Calculated properties

At the r²SCAN level, CmCO in C2/m, No. 12 shows a Cm-site μ_spin magnitude (incl. SO coupling) of 6.15 μ_B. At the r²SCAN level, Mg3Ni9GeC2 in P-3m1, No. 164 shows a ħω_p of 2.74 eV, a Fermi-surface rms average of vF of 3.80 ×10⁵ m/s, a ρλ of 26.8 ×10⁻¹⁶ Ω m², an ωp,min of 2.60 eV, a largest intraband plasma frequency of 2.80 eV and a resistivity × MFP along the best axis of 25.1 ×10⁻¹⁶ Ω m². At the r2SCAN+rVV10 level, C7H8Cl2O4 in C2, No. 5 shows a Cl 3p orbital occupancy per atom of 5.1 and an occupied Cl 3p band centre relative to the VBM of -2.23 eV. At the r²SCAN level, Zr3Pt3ZnAl2 in Amm2, No. 38 shows a Vzz(Zn) of 1.96 ×10²¹ V/m², a quadrupole asymmetry parameter for zinc of 0.56, a modulus of the zinc nuclear quadrupole coupling e²Qq/h of 5.79 MHz, a position of the highest-frequency peak in the zinc NQR spectrum of 1.65 MHz, a Vzz(Al) of 0.62 ×10²¹ V/m² and a quadrupole asymmetry parameter for aluminum of 0.52. According to r²SCAN, Ta4CuB in P4/mcc, No. 124 has a ħω_p of 3.58 eV, a Fermi-surface rms average of vF of 3.76 ×10⁵ m/s, a ρλ of 15.6 ×10⁻¹⁶ Ω m², an ωp,min of 2.74 eV, a largest intraband plasma frequency of 4.84 eV and a resistivity × MFP along the best axis of 9.38 ×10⁻¹⁶ Ω m². According to r²SCAN, Pt6ZnBi in P4/mmm, No. 123 has a N(EF) with SOC of 0.45 per eV per atom. According to r2SCAN+U, TlCdMoF7 in Cmcm has a Mo-projected spin moment magnitude from a calculation with spin-orbit coupling of 1.15 μ_B and a total spin moment M_spin with spin–orbit coupling (SOC) of 2.00 μB per formula unit. At the HSE level, KSbB2O6 in Cc shows a calculated band gap of 5.02 eV. According to r2SCAN+rVV10, Cs2PdBr2Cl2 in Cmmm, No. 65 has a Vzz(Cs) of 4.61 ×10²¹ V/m², a quadrupole asymmetry parameter for cesium of 0.89, a modulus of the cesium nuclear quadrupole coupling e²Qq/h of 0.382 MHz, a position of the highest-frequency peak in the cesium NQR spectrum of 0.075 MHz, a Vzz(Br) of 38.0 ×10²¹ V/m² and a quadrupole asymmetry parameter for bromine of 0.17. According to r²SCAN, Na3Cr2TiS6 in C2/m, No. 12 has an average spin moment per Cr atom including induced moments of 3 μ_B and an average spin moment per Ti atom including induced moments of 1 μ_B. In experiments on CrF3 (R-3c), the formation enthalpy is -1110 kJ/mol (298 K). According to r2SCAN+U+rVV10, chromium(III) fluoride (CrF3) in R-3, No. 148 has an E_form of -2.94 eV per atom. According to HSE, SrCuBi in P63/mmc, No. 194 has a calculated band gap of 0.25 eV. According to r²SCAN, Ba2Mg5Zn4 in C2/m, No. 12 has a nearest-neighbour Zn–Zn distance of 2.43 Å, a first-neighbor distance r(Mg–Zn) of 2.69 Å and a first-neighbor distance r(Ba–Zn) of 3.44 Å. At the r2SCAN+rVV10 level, thallium hexachlorostannate (Tl2SnCl6) in Fm-3m, No. 225 shows an electron band mass of 0.45 m_e. At the r²SCAN level, Ni2RhSb in C2/m, No. 12 shows a Fermi-level density of states of 0.77 per eV per atom. According to r²SCAN, Zr6Cr7 in C2/m, No. 12 has a Fermi-level density of states of 0.89 per eV per atom. At the r²SCAN level, Na3Mn2ThSe6 in C2/m, No. 12 shows a net magnetic moment μ of 0.75 μ_B/atom. In the lab, K2GeF6 (P-3m1) shows a density of 3.32 g/cm³. According to r²SCAN, trigonal potassium hexafluorogermanate has a shear modulus of 16.7 GPa, an E of 43.0 GPa, a Poisson ratio (ν) of 0.29, a density ρ of 3.50 g/cm3, an inverse volume compressibility of 33.7 GPa and a universal anisotropic index of 1.0. At the HSE level, CsPt(HF2)F4 in C2, No. 5 shows a calculated band gap of 4.50 eV. According to r²SCAN, Ca2Ni3PdGe4 in P-4m2, No. 115 has a calcium 3d density of states at the Fermi energy per eV per calcium atom of 0.36, a nickel 3d density of states at the Fermi energy per eV per nickel atom of 0.58, a palladium 4d density of states at the Fermi energy per eV per palladium atom of 0.38, a germanium 4s density of states at the Fermi energy per eV per germanium atom of 0.038 and a germanium 4p density of states at the Fermi energy per eV per germanium atom of 0.44. According to r²SCAN, cadmium phosphate (Cd3(PO4)2) in P21/c, No. 14 has a Vzz(P) of -0.70 ×10²¹ V/m² and a quadrupole asymmetry parameter for phosphorus of 0.54. According to r2SCAN+U+rVV10, BiCu3O2(SeO3)2I in Pmmn, No. 59 has a Bi 6s orbital occupancy per atom of 1.8, an occupied Bi 6s band centre relative to the VBM of -8.89 eV, a Bi 6p orbital occupancy per atom of 1.2, an occupied Bi 6p band centre relative to the VBM of -4.75 eV, a Cu 3d orbital occupancy per atom of 9.2 and an occupied Cu 3d band centre relative to the VBM of -3.97 eV. At the r²SCAN level, Sr8TlIn2 in C2/m shows a μ_Tl of -0.15 μ_B and a μ_In of -0.05 μ_B. At the r2SCAN+rVV10 level, Rb2BaCd2Se4 in C2/m, No. 12 shows an average atomic basin volume of rubidium from Bader analysis of 30.1 Å^3, an average atomic basin volume of barium from Bader analysis of 27.0 Å^3, an average atomic basin volume of cadmium from Bader analysis of 21.4 Å^3 and an average atomic basin volume of selenium from Bader analysis of 40.4 Å^3.